Calculated properties

MoReS₂Se₂ in P6̄m2, No. 187
functional: PBE+D3(BJ)
mean density of states in a window of roughly ±0.2 eV centred on EF: 0.389 states/eV per atom

Ga3SbPAs in P3m1
functional: PET-OMAD-S+D3(BJ) (machine-learned potential)
G_Hill: 34.82 GPa
isotropic Young's modulus in the Voigt–Reuss–Hill (VRH) scheme: 88.86 GPa
elastic stiffness c11: 116.6 GPa
elastic stiffness c12: 41.34 GPa
elastic stiffness c13: 36.33 GPa
elastic stiffness c33: 134.0 GPa